1. a-InGaZnO<sub>4</sub> (low density, 5.24 g/cc), O atom (bonded to 1 In, 1 Ga and 1 Zn; 3.98 Å from the defect) at interstitial H (charge +1; as a hydroxyl; nearest metals In at 2.6 Å, In at 2.7 Å, Ga at 3.0 Å, Ga at 3.1 Å and Zn at 3.1 Å): r²SCAN (remark: such values missed their lab check; a learned potential made the glass; the sign means little, as η is near 1) NQCC C_Q for ¹⁷O -4.61 MHz, electric-field-gradient (EFG) asymmetry η 0.95